| formula | space group | system | theory | remark | result |
|---|---|---|---|---|---|
| 2H-aluminium nitride | - | B_Al–H_i center, charge -1, Cs symmetry, local vibrational mode: the 2nd highest of 5, a bend or wag of H across its bond to B | DFT-r2SCAN | - | kinetic energy distribution (KED) fraction for the H atom in the defect 0.97; tilt of the defect H atom's oscillation direction away from the c-axis 89 degrees |
| alpha-quartz silicon(IV) oxide | P3221, #154 | C_Si–Hf_Si center, charge 0, C1 symmetry, local vibrational mode: the 5th highest of 5, mostly of atoms other than the defect's C, in a phonon gap | DFT-r2SCAN | the structure may be metastable in r2SCAN; may lie within the host's longitudinal optical band | kinetic energy distribution (KED) fraction for the C atom in the defect 0.03 |
| 4H-carborundum | - | C_Si–Ge_Si center, 4H polytype, charge 0, Cs symmetry, local vibrational mode: the 3rd highest of 4, in a phonon gap | DFT-r2SCAN | - | fraction of the mode's kinetic energy on one C atom 1.68 Å from the defect C (larger fraction of 2 such atoms) 0.34; fraction of the mode's kinetic energy on one C atom 1.69 Å from the defect C atom 0.23; kinetic energy distribution (KED) fraction for the C atom in the defect 0.13; mode localisation by kinetic energy fraction on the more weakly participating of 2 C neighbours 1.68 Å from the defect's C 0.02; fraction of the mode's kinetic energy on one C atom 1.66 Å from the defect C atom 0.02 |
| beta-trisilicon tetranitride | P63/m, #176 | point defect N_Si, charge +1, Cs symmetry, local vibrational mode: the only one, mostly of atoms other than the defect's N, in a phonon gap | DFT-r2SCAN | - | normalised kinetic energy distribution (KED) weight in the mode for a neighbouring N atom 1.53 Å away from the defect's N 0.24; normalised kinetic energy distribution (KED) weight in the mode for a neighbouring N atom 1.51 Å away from the defect's N 0.18; normalised kinetic energy distribution (KED) weight in the mode for a neighbouring N atom 1.55 Å away from the defect's N 0.14; normalised kinetic energy distribution (KED) weight in the mode for a neighbouring N atom 1.54 Å away from the defect's N 0.13 |
| α-aluminum(III) oxide | R-3c, #167 | point defect C_i, charge 0, C1 symmetry, local vibrational mode: the 2nd highest of 2, an asymmetric Al-C-Al stretch | DFT-r2SCAN | - | kinetic energy distribution (KED) fraction for the C atom in the defect 0.71; fraction of the mode's kinetic energy on one Al atom 1.91 Å from the defect C atom 0.18; fraction of the mode's kinetic energy on one Al atom 1.97 Å from the defect C atom 0.06; tilt of the defect C atom's oscillation direction away from the c-axis 52 degrees |
| ferroelectric orthorhombic hafnium(IV) oxide | - | H_i–O_i center, charge +1, at a 3-fold site of O, C1 symmetry, local vibrational mode: the 3rd highest of 4, a bend or wag of H across its bond to O | DFT-r2SCAN | the structure may be metastable in r2SCAN | kinetic energy distribution (KED) fraction for the H atom in the defect 0.90; fraction of the mode's kinetic energy on one O atom 0.97 Å from the defect H atom 0.06 |
| wurtzite GaN | P63mc | interstitial F next to interstitial H, charge 0, Cs symmetry, local vibrational mode: the 8th highest of 8, mainly a stretch of Ga-F, in a phonon gap | DFT-r2SCAN | - | kinetic energy distribution (KED) fraction for the F atom in the defect 0.70; fractional contribution to the mode kinetic energy from a Ga neighbour 1.95 Å away from the F of the defect 0.06; KE(N)/KE(mode) for N at 2.43 Å from defect F (higher ratio of 2 such atoms) 0.04; fractional contribution to the mode's kinetic energy from the smaller contributor of 2 nitrogen atoms 2.43 Å from the defect's fluorine 0.04; tilt of the defect F atom's oscillation direction away from the c-axis 31 degrees |
| diamond cubic elemental silicon | - | C_i–N_i center, charge -1, Cs symmetry, local vibrational mode: the 6th highest of 6, mostly of atoms other than the defect's N and C | DFT-r2SCAN | - | fractional contribution to the mode kinetic energy from a Si neighbour 1.74 Å away from the N of the defect 0.23; fractional contribution to the mode kinetic energy from a Si neighbour 1.77 Å away from the C of the defect 0.22; fractional contribution to the mode kinetic energy from a Si neighbour 1.71 Å away from the N of the defect 0.21; fractional contribution to the mode kinetic energy from a Si neighbour 1.77 Å away from the N of the defect 0.17 |
| hafnium zirconate | Pc, #7 | Al_Hf–H_i center, polar orthorhombic phase, Hf and Zr in alternate (001) planes, charge -2, C1 symmetry, local vibrational mode: the 2nd highest of 3 | DFT-r2SCAN | - | kinetic energy distribution (KED) fraction for the H atom in the defect 0.93; fraction of the mode's kinetic energy on one O atom 2.25 Å from the defect H atom 0.03; fraction of the mode's kinetic energy on one O atom 2.27 Å from the defect H atom 0.02 |
| indium gallium zinc oxide | P2/m, #10 | N_O–Si_Ga center, Ga and Zn ordered in rows, charge +2, C1 symmetry, local vibrational mode: the highest of 3, shared by the defect's N and Si | DFT-r2SCAN | - | kinetic energy distribution (KED) fraction for the N atom in the defect 0.40; kinetic energy distribution (KED) fraction for the Si atom in the defect 0.39; fraction of the mode's kinetic energy on one O atom 1.65 Å from the defect Si atom 0.15; fraction of the mode's kinetic energy on one O atom 1.59 Å from the defect N atom 0.03 |
| bixbyite In2O3 | Ia-3 | C on O's site next to interstitial H, charge +1, C1 symmetry, local vibrational mode: the 3rd highest of 6, a bend or wag of H across its bond to C | DFT-r2SCAN | - | kinetic energy distribution (KED) fraction for the H atom in the defect 0.93; kinetic energy distribution (KED) fraction for the C atom in the defect 0.03; fraction of the mode's kinetic energy on one O atom 1.49 Å from the defect C atom 0.02; angle of the mode eigenvector to a ⟨100⟩ axis at the defect's hydrogen atom 10 degrees |
| wurtzite zinc monoxide | P63mc, #186 | Li_Zn–N_O center, charge -1, C3v symmetry, local vibrational mode: the 3rd highest of 4, degenerate, in a phonon gap | DFT-r2SCAN | - | kinetic energy distribution (KED) fraction for the N atom in the defect 0.26; KE(O)/KE(mode) for O at 1.93 Å from defect Li (higher ratio of 2 such atoms) 0.19; kinetic energy distribution (KED) fraction for the Li atom in the defect 0.08; squared amplitude of the normalized mass-weighted eigenvector on a Zn atom 1.92 Å from the defect N, largest of 3 such values 0.04; fraction of the mode's kinetic energy on a Zn atom 1.92 Å from the defect's N atom (2nd largest fraction among 3 such atoms) 0.04; fractional contribution to the mode's kinetic energy from the smaller contributor of 2 oxygen atoms 1.93 Å from the defect's lithium 0.04 |
| MgO | Fm-3m | N on O's site next to Na on Mg's site, charge +3, C1 symmetry, local vibrational mode: the 2nd highest of 3, an asymmetric O-N-O stretch | DFT-r2SCAN | - | kinetic energy distribution (KED) fraction for the N atom in the defect 0.52; fraction of the mode's kinetic energy on one O atom 1.40 Å from the defect N atom 0.20; fraction of the mode's kinetic energy on one O atom 1.39 Å from the defect N atom 0.15; fractional contribution to the mode kinetic energy from a Mg neighbour 1.96 Å away from the N of the defect 0.02; angle of the mode eigenvector to a ⟨110⟩ axis at the defect's nitrogen atom 9 degrees |
| Si2N2O | Cmc21 | vacancy of N next to interstitial H, charge -2, C1 symmetry, local vibrational mode: the only one, mainly a stretch of Si-H | DFT-r2SCAN | - | kinetic energy distribution (KED) fraction for the H atom in the defect 0.97 |
| β-gallium sesquioxide | C2/m, #12 | point defect C_i, charge 0, at a 3-fold site of O, C1 symmetry, local vibrational mode: the highest of 2, mainly a stretch of O-C | DFT-r2SCAN | - | kinetic energy distribution (KED) fraction for the C atom in the defect 0.56; fraction of the mode's kinetic energy on one O atom 1.25 Å from the defect C atom 0.43 |